## RuCuAl4 (I422)
PBEsol results
density of states within about 0.4 eV of the Fermi level: 0.488 states/eV per atom

## MoPt2-type VPt₂(0 0 1), 8.4 Å slab
PBEsol results
density of states within about 0.2 eV of the Fermi level: 1.229 states/eV per atom

## WNbS3Te (P3m1), Fe substituting for Nb, 1 in 4
vdW-DF results
remark: doubtful: it includes the strain energy of another functional's geometry
substitution energy: 0.79 eV

## PdNi2 (P-3m1)
LDA results
density of states within about 0.4 eV of the Fermi level: 1.530 states/eV per atom
spin polarisation near the Fermi level: -61.76 %
largest spin moment on one atom: 0.731 μB

## As1 Ga1 Ni2(1 0 0) (#31), 6.9 Å slab
LDA results
density of states within about 0.2 eV of the Fermi level: 0.503 states/eV per atom

## MgGeN2 (R-3m), (11-20) surface, 4.4 Å film
PBE results
remark: doubtful: it includes the strain energy of another functional's geometry
surface energy: 2.15 J/m2

## Co2 Ni1 Si6(1 0 0) (#139), 7.5 Å slab
PBEsol results
surface energy: 1.87 J/m2

## InGa2Al3P6 (Pm)
PBEsol results
computed widest gap near the Fermi level: 1.407 eV
computed gap between filled and empty levels: 1.407 eV

## In(101̄0) (#194), 14.5 Å slab
revPBE+D3(BJ) results
density of states within about 0.2 eV of the Fermi level: 0.486 states/eV per atom

## Cd3 Mg1 S3 Se1 (#160), neutral V_Cd (next to 1 S and 3 Se), 32 atoms per supercell
PBE results
mean outward shift of the defect site's first shell of neighbours: -0.147 Å
largest shift of a host atom: 0.209 Å

## In3 N4 Sc1 (#221), neutral V_N (next to 4 In and 2 Sc), 32 atoms per supercell, pure elements as reference
PBEsol results
formation energy: 1.93 eV

## Ge1 Si1 Ti2 (#47), Ga_Ge, 1 out of 8
PBEsol results
lattice constant a: 3.644 Å
lattice constant b: 3.782 Å
lattice constant c: 4.300 Å
mean distance from the doped site to its 12 nearest neighbours: 2.754 Å
change in volume per atom: -0.361 %